Q: What does r2SCAN meta-GGA give for Cu2CoGeSe4 [I-4, #82]?
A: The mean Bader charge (Cu) is 0.43 e, the mean Bader charge (Co) is 0.75 e, the mean Bader charge (Ge) is 0.95 e and the mean Bader charge (Se) is -0.64 e.

Q: What does r2SCAN meta-GGA give for HfZrCTe [P-3m1, #164]?
A: The mean Bader charge (Hf) is 1.73 e, the mean Bader charge (Zr) is 1.67 e, the mean Bader charge (C) is -2.25 e and the mean Bader charge (Te) is -1.16 e.

Q: What does r2SCAN meta-GGA give for Sr4Cu2Zn3 [C2/m, #12]?
A: The mean Bader charge (Sr) is 1.05 e, the mean Bader charge (Cu) is -0.85 e and the mean Bader charge (Zn) is -0.83 e.

Q: What does r2SCAN+rVV10 give for pyrite-type CdSe2?
A: The mean Bader charge (Cd) is 0.87 e and the mean Bader charge (Se) is -0.44 e.

Q: What does r2SCAN+rVV10 give for Ag2BeSnSe4 [I-42m, #121]?
A: The mean Bader charge (Ag) is 0.33 e, the mean Bader charge (Be) is 1.63 e, the mean Bader charge (Sn) is 1.29 e and the mean Bader charge (Se) is -0.89 e.

Q: What does r2SCAN+U give for KNa2PuBr6 [R3, #146]?
A: The mean Bader charge (K) is 0.86 e, the mean Bader charge (Na) is 0.88 e, the mean Bader charge (Pu) is 1.97 e and the mean Bader charge (Br) is -0.76 e.

Q: What does r2SCAN+rVV10 give for Y2PdTe [R3m, #160]?
A: The mean Bader charge (Y) is 1.70 e, the mean Bader charge (Pd) is -2.03 e and the mean Bader charge (Te) is -1.38 e.

Q: What does r2SCAN meta-GGA give for LiMg2TcN4 [Pmn21, #31]?
A: The mean Bader charge (Li) is 0.89 e, the mean Bader charge (Mg) is 1.71 e, the mean Bader charge (Tc) is 2.05 e and the mean Bader charge (N) is -1.59 e.